DFT results

When the V_O–Sc_Zr pair in monoclinic ZrO2 (#14) (charge +2, spin 1/2, on the O site with 3 Zr at a mean 2.09 Å, about C1 symmetry, nucleus: O with 1 Sc at 2.17 Å and 2 Zr at 2.22 to 2.36 Å, with the most spin) is calculated with DFT-HSE06, the principal ¹⁷O hyperfine value (smallest in size) is 72.8 MHz, the principal ¹⁷O hyperfine value (middle in size) is 74.5 MHz, the principal ¹⁷O hyperfine value (largest in size) is -280 MHz and the core-polarization part of the isotropic ¹⁷O hyperfine coupling is 102 MHz.